1. MoNi9As2 (P4/mmm), +3.6% biaxial strain in the (110) plane: r2SCAN+rVV10 average DOS within approximately ±0.4 eV of the Fermi level 1.011 states/eV per atom
2. SrCaCuO$_2$F$_2$ (Cmcm, orthorhombic): GGA-PBEsol average DOS within approximately ±0.4 eV of the Fermi level 0.111 states/eV per atom, Hill-averaged shear modulus G$_H$ 52.26 GPa, VRH Young's modulus 134.6 GPa, Poisson's ratio (Voigt–Reuss–Hill average) 0.288, polycrystalline longitudinal elastic wave velocity v$_l$ 6.107 km/s, shear sound speed (polycrystalline) 3.333 km/s
3. Ti2Ru4Ni2Al3Si (I4mm), -1% biaxial strain in the (001) plane: GGA-PBEsol average DOS within approximately ±0.4 eV of the Fermi level 0.394 states/eV per atom, energy relative to the unstrained structure 3.757 meV per atom, mean in-plane stress σ$_∥$ (positive = tensile) -4.365 GPa
4. InSb (Cmcm, orthorhombic), biaxially strained by +1% in the (010) plane: r²SCAN average DOS within approximately ±0.4 eV of the Fermi level 0.386 states/eV per atom, energy relative to the unstrained structure 1.467 meV per atom, mean in-plane stress σ$_∥$ (positive = tensile) 0.700 GPa
5. LaZnHfAs$_3$ (P2$_1$/m, monoclinic): HSE average DOS within approximately ±0.4 eV of the Fermi level 0.084 states/eV per atom
6. AgPd$_7$Al$_8$ (Cm, monoclinic): SG4 average DOS within approximately ±0.4 eV of the Fermi level 0.376 states/eV per atom
7. FeCoNi (Pnma): r²SCAN average DOS within approximately ±0.4 eV of the Fermi level 0.929 states/eV per atom, near-E$_F$ spin polarization -69.26 %, maximum local spin moment 2.938 μ_B
8. CoPdB$_2$ (P2$_1$/c, monoclinic), [010] axis strained uniaxially by -2%: r²SCAN average DOS within approximately ±0.4 eV of the Fermi level 0.420 states/eV per atom